First-principles data

GaAl₅Sb₃As₃ (space group Pm) (uniaxial [001] strain of +1.5%, laterally clamped) was studied in DFT-PBEsol, where its calculated band gap equals 0.45 eV.
Experiment gives HfO2 (monoclinic, P21/c) at ambient pressure a band gap of 6.0 eV (approximate). monoclinic HfO2 (space group P21/c) (at 12 GPa) was studied in DFT-PBEsol, where its calculated band gap equals 4.51 eV.